Simulation summary

Formula	Case	Theory	Remark	Spin-resolved specific resistance (spin up) [fΩ m²]	Specific resistance for spin-down electrons [fΩ m²]
Mn at the Σ5 CSL twist boundary on the (001) plane of fcc Cu	substituted for Cu, areal solute concentration 1.56 atoms/nm²	r2SCAN + Landauer transport	this method missed its lab check on pure metals' clean boundaries; what a magnetic solute adds depends strongly on the functional; may not be converged	0.319	0.469